Simulation summary

LC-ωPBE-D3(BJ)/SMD//B3LYP-D4 gives In–As oxidation by Br2(aq) in InAs modeled as the In(OH)2(H2O)-AsH2 cluster (3 more waters included explicitly, 1 mol dm⁻³ etchant, oxidation proceeds stepwise) (remark: this method missed its lab check; another path, with a much lower barrier, may be taken instead; rough, as its top isn't a saddle; the metal has fewer neighbors than in many solids, so may react far more easily than its film; the metal may hold too few waters; ωB97M-V's barriers on metals are below measured ones) a Gibbs energy barrier at 25 °C (largest rise from the reactants or any minimum reached first) of 13.0 kJ/mol and a log10 of the Eyring rate per bond in s⁻¹ (25 °C, 1 mol/L of etchant) of 10.5.

ωB97X-D3(BJ) predicts that gaseous Al(OAc)3⁺ (doublet, rearranged, cation of: tris(acetato)aluminium) has a zero-point energy of 4.249 eV.

r2SCAN gives an In atom (bonded to 5 O; 3.18 Å from the defect) at an O vacancy holding two H (charge 0; as two H on metals; the missing O was bonded to 2 In and 1 Ga; nearest metals Ga at 1.8 Å, In at 2.3 Å, Zn at 2.8 Å, In at 2.9 Å and Zn at 3.5 Å) in a-InGaZnO4 obtained at a quenching rate of 270 K ps⁻¹ (remark: such values missed their lab check, which had only other elements; a learned potential made the glass; includes a lasting rearrangement of the glass) a quadrupole coupling C_Q of ¹¹⁵In of 163 MHz and a field-gradient asymmetry η of 0.71.

a mean-field microkinetic model on r²SCAN+rVV10//rev-vdW-DF2 (worse than guessing on published processes) gives B2H6-based thermal ALD of rhodium on Rh(111) from the acetylacetonate precursor Rh(C2H4)2(acac) (doses: 10 Pa for 2 s then 100 Pa for 10 s, with 5 s purges, acac: acetylacetonate) (remark: this model missed its lab check; the model has no sink for the precursor's carbon, so any that stays limits growth; saturation is unsure, as dense layers rebuild the surface; the slab's lower magnetic state isn't used; no growth of Rh, with solid B favoured; that may be false, as this functional puts deposition too far uphill) a net Rh growth per cycle (200 °C) of 0.00 atoms/nm² and a net Rh growth per cycle (400 °C) of 0.0069 atoms/nm².

r²SCAN+rVV10//rev-vdW-DF2 gives the reaction Ru(acac)3* + O* → Ru(CH3C(O)CHC(CH2)O)(acac)2* + OH* on Ru(0001) precovered with 5.0 O per nm² (1.59 nm² cell, acac: acetylacetonate) (remark: the same calculation in rev-vdW-DF2 missed its lab check on clean surfaces' barriers; the clean surface's cell may differ in width) an energy of the transition state less that on the clean surface, both relative to the gas of 1.16 eV.

scalar-relativistic PBE0 predicts that a pair of neutral Pd atoms in vacuum (lowest electronic state found, relative to the separated-atom limit) (remark: not checked against measurements) has an interaction energy (0.8 Å apart) of 570.3 eV, an interaction energy (0.9 Å apart) of 341.3 eV, an interaction energy (1 Å apart) of 212.3 eV, an interaction energy (1.1 Å apart) of 135.9 eV, an interaction energy (1.2 Å apart) of 87.34 eV and an interaction energy (1.3 Å apart) of 56.12 eV.

transition-state theory on ωB97M-V//r²SCAN+rVV10 gives trichloro(cyclopentadienyl)hafnium adsorbed on amorphous SiO2 with 4.1 OH per nm² (1.45 nm² cell, gas at 10 Pa) (remark: not checked against measurements; one patch of a glass that a learned potential made; the slab has a lower form) a log10 of the equilibrium fractional coverage by the intact molecule, ignoring reactions (250 °C) of -3.7.

PBE0-D3(BJ) on r²SCAN+rVV10 geometries predicts that the reaction Hf-O + H2 → Hf-H + H-O of one molecule with one Hf-O bond in amorphous phase of HfO2 (single site chosen for a low-energy product: bond length 1.91 Å, Hf under attack with 6 O neighbors, departing O with 2 Hf neighbors and a bond angle of 140°) (remark: not checked against measurements; a learned potential made the glass; other bonds change too; the search is unsure in glasses with a metal) has an energy of the molecule beside the bond before it reacts (relative to the free gas and the empty glass) of 0.76 eV.

transition-state theory on optB88-vdW//r²SCAN+rVV10 predicts that BCl3 adsorbed on a-Si3N4 surface bearing 4.3 NH2 groups and 4.3 NH groups per nm² (1.16 nm² supercell) (remark: not checked against measurements; includes a surface proton's move; one patch of a glass that a learned potential made; the slab has a lower form) has a Arrhenius activation energy of molecular desorption (250 °C) of 1.69 eV, a log10 of the rate constant of molecular desorption in s⁻¹ (150 °C) of -2.7, a log10 of the rate constant of molecular desorption in s⁻¹ (250 °C) of 1.1, a log10 of the rate constant of molecular desorption in s⁻¹ (350 °C) of 3.7 and a log10 of the rate constant of molecular desorption in s⁻¹ (450 °C) of 5.6.

PBE0-D3(BJ)//ωB97X-D3(BJ) gives the gas-phase electron–GaBr3(C2H4) collision process yielding the GaBr2(C2H4)⁺ fragment ion, a neutral Br atom and 2 free electrons (remark: not checked against measurements) a thermochemical threshold energy at 0 K of 10.43 eV.

LDA gives a parallel bilayer of WSe2 sliding from AbA BcB to AbA CaC stacking (sites lettered from the bottom, anions in capitals) (remark: not checked against measurements) a 2D elastic constant C11 of one layer of 133.7 N/m and a 2D elastic constant C12 of one layer of 23.4 N/m.

rev-vdW-DF2 gives one As atom replacing one Si atom 4.4 Å under the Si-terminated (112) face of WSi2 in its tetragonal form (remark: this method missed its lab check on pure metals) a substitution energy (As taken from gaseous AsH3 minus 3/2 H2, Si returned to solid Si) of -0.10 eV.

CCSD(T)//PBE0-D3(BJ) predicts that the gas-phase reaction Zn(N(CH3)2)(C2H5) → Zn(N(CH3)2) + C2H5 (remark: not checked against measurements) has a reaction enthalpy at 298 K of 304.8 kJ/mol.

r²SCAN+rVV10 predicts that the band of the O-H stretch of OH bonded to Al (one mode per cell) at the reacting site before the step O-H* + SiMe3(NMe2) → O-SiMe3* + HNMe2 on a-Al2O3 surface at a coverage of 7.2 OH/nm² (cell area 1.1 nm²) (remark: not checked against measurements; one small patch, and a learned potential made the glass) has an infrared intensity (per cell, field normal to the surface) of 6.0 km/mol.

r2SCAN gives layered hexagonal (held flat) AlN with Lu on 8.33% of the cation sites (clamped to the wurtzite phase's (0001) plane at -2% biaxial strain, one quasi-random Al44Lu4N48 cell) (remark: not checked against measurements) an energy relative to the wurtzite film of 569.1 meV per formula unit.

CCSD(T)//ωB97X-D3(BJ) predicts that the gas-phase electron–AsFBr2 collision process yielding the AsBr2⁺ fragment ion, a neutral F atom and 2 free electrons (remark: not checked against measurements) has a thermochemical threshold energy at 0 K of 12.82 eV.